Calculated properties

crystal	system	method	remark	result
Co(tmeda)Cl2 adsorbed on Co/Si-terminated CoSi(100)	tmeda: tetramethylethylenediamine	rev-vdW-DF2	-	minimum bond length from adsorbed-species cobalt to surface silicon 2.19 Å; shortest Co_ads–Co_surf distance 2.59 Å; minimum bond length from adsorbed-species nitrogen to surface cobalt 2.21 Å; minimum bond length from adsorbed-species chlorine to surface cobalt 2.23 Å; largest C-N bond length inside the adsorbate 1.49 Å; internal C-C bond length of the adsorbate 1.52 Å
atomic Co adsorbed on Si-terminated CoSi2(111) precovered with 8.1 Cl per nm²	1.12 nm² cell	rev-vdW-DF2	the surface itself rearranges	minimum bond length from adsorbed-species cobalt to surface silicon 2.31 Å; shortest Co_ads–Co_surf distance 2.75 Å